First-principles data

* Ag₂CaSiS₄ (Pmn2₁, #31), +3% biaxial strain parallel to (001), zero out-of-plane strain: PBEsol threshold energy for strong absorption (10 per micrometer) 2.997 eV, reflectance at 589 nm 23.46 %, real part of the complex refractive index at 589 nm 2.876, k at 589 nm 0.088, real part of the complex refractive index at 193 nm 2.016, k at 193 nm 1.434
* Rb₂Ag₂ZrSe₄ (C222, #21), at 4 GPa: LAK threshold energy for strong absorption (10 per micrometer) 2.958 eV, reflectance at 589 nm 20.07 %, real part of the complex refractive index at 589 nm 2.623, k at 589 nm 0.000, real part of the complex refractive index at 193 nm 1.962, k at 193 nm 1.225
* KInS₂ (Pna2₁, #33): PBEsol threshold energy for strong absorption (10 per micrometer) 2.958 eV, reflectance at 589 nm 20.10 %, real part of the complex refractive index at 589 nm 2.625, k at 589 nm 0.022, real part of the complex refractive index at 193 nm 1.638, k at 193 nm 1.725
* Cs₄BiAsO₅ (Cm, #8): v2-sregTM threshold energy for strong absorption (10 per micrometer) 2.787 eV, reflectance at 589 nm 12.13 %, real part of the complex refractive index at 589 nm 2.069, k at 589 nm 0.000, real part of the complex refractive index at 193 nm 1.742, k at 193 nm 0.806
* PbTiAs2O8 (P-3), on the lattice of BaTiAs2O8: HSE06 threshold energy for strong absorption (10 per micrometer) 4.653 eV, reflectance at 589 nm 12.45 %, real part of the complex refractive index at 589 nm 2.090, k at 589 nm 0.000, real part of the complex refractive index at 193 nm 2.146, k at 193 nm 0.953
* MgSiO3 post-perovskite (Cmcm), -1% biaxial strain in the (001) plane: HSE06 threshold energy for strong absorption (10 per micrometer) 8.706 eV, reflectance at 589 nm 6.796 %, real part of the complex refractive index at 589 nm 1.705, k at 589 nm 0.000, real part of the complex refractive index at 193 nm 1.831, k at 193 nm 0.000; vs lab value: unstrained MgSiO3 (clinoenstatite): refractive index = 1.66 (at 589 nm, single listed index)
* Hg₂Cd₆S₇Se (P3m1, #156): HSE06 threshold energy for strong absorption (10 per micrometer) 3.102 eV, reflectance at 589 nm 19.65 %, real part of the complex refractive index at 589 nm 2.544, k at 589 nm 0.321, real part of the complex refractive index at 193 nm 2.302, k at 193 nm 1.193
* SnTiO₃ (R-3c, #167): TASK threshold energy for strong absorption (10 per micrometer) 2.821 eV, reflectance at 589 nm 24.70 %, real part of the complex refractive index at 589 nm 2.975, k at 589 nm 0.049, real part of the complex refractive index at 193 nm 2.546, k at 193 nm 1.844